DFT results

We ran hybrid DFT (HSE06) on YZrGe [P4/nmm] and found that its density of states within about 0.2 eV of the Fermi level is 0.510 states/eV per atom.
When a (101) slab of Mg₂Y₃Sc (about 14 Å thick ({301} on the underlying tetragonal axes), with Li for the outermost Mg) is calculated with DFT (r2SCAN), the density of states within about 0.2 eV of the Fermi level is 1.326 states/eV per atom.
We ran rVV10 on a 2D sheet of HfTiSe₂Te₂ [Cm] (1 layer) and found that its density of states within about 0.2 eV of the Fermi level is 0.289 states/eV per atom.
When HfPtGe (10-10) [P-62m] (5.8 Å film) is calculated with DFT (r2SCAN), the density of states within about 0.2 eV of the Fermi level is 0.750 states/eV per atom.
When a sheet of PdBr3 [C2/m] (3 layers) is calculated with optB88-vdW (remark: doubtful: the cells may differ in a second way, such as a distortion that only some of them made, so their differences needn't come from the stated change), the density of states within about 0.2 eV of the Fermi level is 1.207 states/eV per atom.
We ran DFT (PBEsol) on LaScAl₂ (110) [P4/mmm] (12.5 Å film) and found that its density of states within about 0.2 eV of the Fermi level is 0.726 states/eV per atom.
We ran v2-sregTM on a (10-10) slab of Sr₅Mg (about 12 Å thick ({11-20} on the underlying hexagonal axes)) (remark: doubtful) and found that its density of states within about 0.2 eV of the Fermi level is 1.057 states/eV per atom.
We ran DFT (PBEsol) on TiCoSi4 [R-3m] and found that its density of states within about 0.2 eV of the Fermi level is 0.315 states/eV per atom, its shear modulus (Hill average) is 79.78 GPa, its Young's modulus (Hill average) is 203.2 GPa, its elastic constant C11 is 224.9 GPa, its elastic constant C12 is 129.6 GPa and its elastic constant C13 is 77.59 GPa.